## monoclinic Zn$_{2}$Hg$_{3}$SeTe$_{4}$ (No. 5)
B1WC results
calculated band gap E$_{g}$: 0.6 eV

## orthorhombic AgHgSI (No. 19), (010)-oriented surface, d$_{slab}$ = 3.8 Å
DFT (LDA) results
calculated band gap E$_{g}$: 2.0 eV

## trigonal SrCa$_{2}$O$_{3}$ (No. 164), (10$\bar{1}$0)-oriented surface, d$_{slab}$ = 9.0 Å
sX-LDA results
calculated band gap E$_{g}$: 1.1 eV

## orthorhombic Sc$_{3}$RhCo$_{2}$Ge$_{3}$ (No. 38), (010)-oriented surface, d$_{slab}$ = 5.5 Å
DFT-HSE06 results
calculated band gap E$_{g}$: 0.0 eV

## orthorhombic Ba$_{2}$Sr$_{3}$Ca (No. 38)
DFT-HSE06 results
calculated band gap E$_{g}$: 0.0 eV

## tetragonal Rb$_{5}$AgO$_{2}$S (No. 123)
DFT-HSE06 results
calculated band gap E$_{g}$: 2.6 eV

## tetragonal cobalt monotelluride (No. 129), two-dimensional crystal, 1 ML
DFT (LDA) results
calculated band gap E$_{g}$: 0.0 eV

## tetragonal NiGe$_{4}$ (No. 125), (101)-oriented surface, d$_{slab}$ = 3.8 Å
DFT-HSE06 results
calculated band gap E$_{g}$: 0.0 eV

## MoPt$_{6}$Ni$_{5}$, (001)-oriented film, t$_{film}$ ≈ 11 Å, surface ∥ parent {110}_tet, Pd replacing the outermost Ni
DFT-HSE06 results
calculated band gap E$_{g}$: 0.0 eV

## Si2C (I41/amd)
HSE03 results
calculated band gap E$_{g}$: 0.0 eV

## orthorhombic strontium orthogermanate (No. 70)
HISS results
calculated band gap E$_{g}$: 6.2 eV

## triclinic Ba$_{4}$Si$_{2}$Te$_{5}$S$_{3}$ (No. 1)
DFT (LDA) results
calculated band gap E$_{g}$: 1.7 eV

## tetragonal perovskite strontium zirconium oxide
RS-DDH results
calculated band gap E$_{g}$: 5.7 eV

## orange mercury(II) iodide (No. 141), two-dimensional crystal, 2-layer slab
HSE06+D3 results
calculated band gap E$_{g}$: 2.5 eV
experimental value: bulk HgI2 (α, tetragonal): band gap = 2.13 eV (direct)

## cubic Pu$_{3}$Ga (No. 221), (111)-oriented surface, d$_{slab}$ = 5.1 Å
EV93 results
remark: not the ground state
calculated band gap E$_{g}$: 0.0 eV

## CuAg5As2S8 (C2)
DFT-HSE06 results
calculated band gap E$_{g}$: 1.5 eV

## trigonal SrLaAg$_{2}$Ge$_{2}$ (No. 164), (11$\bar{2}$0)-oriented surface, d$_{slab}$ = 4.5 Å
DFT-HSE06 results
calculated band gap E$_{g}$: 0.0 eV

## Rh2NiGe (Fm-3m), (110) surface, 8.3 Å film
HISS results
calculated band gap E$_{g}$: 0.0 eV

## YNi4GaAl2 (R-3m), (11-20) surface, 8.0 Å film
HISS results
calculated band gap E$_{g}$: 0.0 eV

## hexagonal Ti$_{2}$TaCu$_{6}$ (No. 191), (11$\bar{2}$0)-oriented surface, d$_{slab}$ = 10.9 Å
DFT-HSE06 results
calculated band gap E$_{g}$: 0.0 eV

## tetragonal NbNiGe (No. 139), (001)-oriented surface, d$_{slab}$ = 6.4 Å
DFT-PBEsol results
calculated band gap E$_{g}$: 0.0 eV

## ordered In0.5Ga0.5AlO3 (001) surface (C2/c), 10.4 Å film
rev-vdW-DF2 results
calculated band gap E$_{g}$: 1.6 eV

## monoclinic Ta$_{5}$Pt (No. 12), (100)-oriented surface, d$_{slab}$ = 4.8 Å
HISS results
calculated band gap E$_{g}$: 0.0 eV

## Al5Ga3Ge4O20 (P1)
LAK results
calculated band gap E$_{g}$: 4.0 eV

## orthorhombic Sc$_{2}$Pt$_{4}$AlSi (No. 38), (010)-oriented surface, d$_{slab}$ = 7.1 Å
DFT-r2SCAN results
calculated band gap E$_{g}$: 0.0 eV

## Fe2CoAuN (P4/mmm)
PBEsol+DMFT results
calculated band gap E$_{g}$: 0.0 eV

## tetragonal Ca$_{5}$Mg$_{4}$Y (No. 123), (101)-oriented surface, d$_{slab}$ = 15.2 Å
HSE12s results
calculated band gap E$_{g}$: 0.0 eV

## rhombohedral Mg$_{2}$Au$_{4}$CuSn (No. 166)
DFT-HSE06 results
calculated band gap E$_{g}$: 0.0 eV

## MgY2 (Cmcm)
DFT (LDA) results
calculated band gap E$_{g}$: 0.0 eV

## HfZr2Ga2 (P4/mbm), (100) surface, 10.8 Å film
DFT-r2SCAN results
calculated band gap E$_{g}$: 0.0 eV

## trigonal Y$_{2}$ZrZn$_{3}$ (No. 164), (10$\bar{1}$0)-oriented surface, d$_{slab}$ = 4.2 Å
DFT-HSE06 results
calculated band gap E$_{g}$: 0.0 eV

## Mg4NiRhCo2Sb4 (I222)
DFT-PBEsol results
calculated band gap E$_{g}$: 0.0 eV